First-principles data

[DFT (r2SCAN)] Ba2CaCu2ZnO6 (space group P4/mmm), at 300 K: lattice component of thermal conductivity (κ_l) = 3.5 W m-1 K-1, lattice thermal conductivity κ_l in the absence of isotopic disorder = 3.5 W m-1 K-1, lattice thermal conductivity κ_L for 100 nm grains = 2.8 W m-1 K-1, thermal diffusivity due to phonons = 1.5 mm²/s, C_V per unit volume = 2.28 MJ/(m³ K), heat-capacity-weighted anharmonic phonon linewidth as a percentage of frequency = 3.6
[r2SCAN + spin-orbit coupling] Ba5Bi2OSe (space group P4/mmm), electrons (remark: The undoped crystal's own electrons and holes change the coefficient by 10 μV/K or more up to 10¹⁸ per cm³ at 600 K and up to 10¹⁹ at 900 K, and the second set's often at heavier doping and lower temperature too. Those values, of which some even have their sign reversed, hang on the gap, and on giving electrons and holes the same relaxation time. r2SCAN usually makes a gap too narrow. HSE06 gives these bands a gap of 0.44 eV): highest power factor normalised by the relaxation time at 300 K = 8.0 ×10¹⁰ W/(m K² s), highest power factor normalised by the relaxation time at 600 K = 22 ×10¹⁰ W/(m K² s), highest power factor normalised by the relaxation time at 900 K = 37 ×10¹⁰ W/(m K² s)